Computed values

When C1 In2 W2 in P6₃/mmc, #194 is calculated with PET-OMat-S (machine-learned potential), the volume is 16.9 Å³/atom.

We ran DFT-HSE06 on Cu6 Ga1 Zn1 in P-6m2, #187 (remark: doubtful: it includes the strain energy of another functional's geometry) and found that its formation energy is -0.10 eV/atom.

When Ga2 O2 Ti5 Zr1 in Amm2, #38 is calculated with MACE-MPA-0 (machine-learned potential), the formation energy is -1.37 eV/atom.

When Al1 Cd2 O4 in I4/mmm, #139 is calculated with SevenNet-l3i5 (machine-learned potential), the lowest optical phonon at the zone centre (negative if imaginary) is -83.33 cm⁻¹.

When F1 O4 Se1 Tl3 in I4/mcm, #140 (uniaxial strain ∥ [001]: -1.2%) is calculated with DFT-r2SCAN, the lattice constant a is 7.585 Å, the lattice constant c is 11.69 Å, the density is 7.655 g/cm³, the mean distance to the nearest neighbour is 2.159 Å, the shortest distance from O to its first shell of neighbours is 1.661 Å and the longest distance from O to its first shell of neighbours is 1.661 Å.

When Ge2 Ni2 Ru1 W1 in P4mm, #99 is calculated with PET-OMat-S (machine-learned potential), the lowest optical phonon at the zone centre (negative if imaginary) is 99.04 cm⁻¹.

When a two-dimensional structure of Br2 Cd1 (uniaxially strained in-plane by -1%, normal to a shortest lattice vector) is calculated with DFT-PBEsol, the energy relative to the unstrained cell is 0.435 meV/atom and the uniaxial stress, positive in tension is -0.261 N/m.

When Hg2 Mg3 Te5 in I-4m2, #119 is calculated with DFT-PBEsol, the formation energy is -0.54 eV/atom.

We ran PET-OMat-S (machine-learned potential) on Co1 Pd5 in R32, #155 and found that its lowest optical phonon at the zone centre (negative if imaginary) is 75.31 cm⁻¹.

We ran MACE-MPA-0+D3(BJ) (machine-learned potential) on KLiCd3O4 in Cm (remark: without LO-TO splitting) and found that its highest zone-center phonon is 498 cm-1.

We ran DFT-HSE06 on Al7 Ni1 Rh2 Ru4 in C2/m, #12 (under 9 GPa) and found that its density of states within about 0.4 eV of the Fermi level is 0.190 states/eV per atom.

We ran DFT-r2SCAN on Ge1 Hf2 O8 Si1 in P2/m, #10 (at the lattice parameters of Hf₂SnSiO₈) and found that its electron effective mass is 0.42 m_e.

When Mg1 Ni1 Pt2 in P4/mmm, #123 (antiferromagnetic order between adjacent (100) planes) is calculated with DFT-PBEsol, the lattice constant c is 3.895 Å, the density is 14.14 g/cm³ and the mean distance to the nearest neighbour is 2.673 Å.

We ran MS-B86bl on Cd1 Se1 Sn1 Te1 in P4/mmm, #123 (remark: doubtful: it includes the strain energy of another functional's geometry) and found that its formation energy is -0.29 eV/atom.

We ran vdW-DF-cx on Cu1 In1 O1 in R-3m, #166 (remark: doubtful: the average over energy may be far from the value at the Fermi level itself, and can even change the other way) and found that its density of states within about 0.4 eV of the Fermi level is 0.235 states/eV per atom.

When Fe1 In5 Y3 in P-62m, #189 is calculated with DFT-r2SCAN (remark: not the ground state; doubtful: the run may have ended in a false, metastable or unconverged electronic or spin state), the density of states within about 0.2 eV of the Fermi level is 0.664 states/eV per atom, the spin polarisation near the Fermi level is -47.81 % and the largest spin moment on one atom is 2.710 μB.